beta-pyrochlore CsW2O6 / r2SCAN+rVV10 / average volume per atom: 15.2 Å^3/atom
CsScP2S6(0001) surface in P312, differently terminated / r2SCAN+rVV10 (remark: may be polar) / surface energy: 0.53 J/m2
ZnIn6As4Se4 in F-43m / r2SCAN+rVV10 / ρ: 5.43 g/cm^3 / formation energy with respect to competing phases: 12 meV/atom / E_coh: 3.23 eV per atom
Ti5N2 in C2/c / r2SCAN / theoretical bandgap: 0.00 eV
InTe in Fm-3m, (100) surface / r2SCAN+rVV10 / surface energy: 0.38 J/m2
PbPoO3 in R3c / r2SCAN+rVV10 / average volume per atom: 16.0 Å^3/atom
ReAl2 in P6222 / r2SCAN / net magnetic moment μ: 0.00 μ_B/atom
NbO(PO4) in Cc / r2SCAN / maximum electromechanical coupling coefficient k_t²: 28.6 % / maximum longitudinal piezoelectric strain coefficient: 19.0 pC/N / piezoelectric coefficient e_33 along the direction of its maximum: 2.81 C/m² / highest e31,f of a substrate-clamped film: 1.15 C/m² / maximum longitudinal piezoelectric voltage coefficient: 108.1 mV m/N / (e31,f²/ε)_max: 7.8 GPa
ZnZr6Cl12 in R-3 / r2SCAN / bulk modulus K: 26 GPa
WMoB4 in R3m / r2SCAN / ρ: 9.80 g/cm^3 / formation energy with respect to competing phases: 11 meV/atom / E_coh: 6.79 eV per atom / density of states at the Fermi level: 0.31 per eV per atom
Fe3Rh(211) surface in I4/mmm / r2SCAN / work function φ: 4.26 eV
LaAlN2 in P21/c / HSE06 / theoretical direct gap E_g^dir: 3.75 eV / bandgap calculated with spin–orbit coupling (SOC): 3.59 eV / ρ: 5.50 g/cm^3 / formation energy with respect to competing phases: 59 meV/atom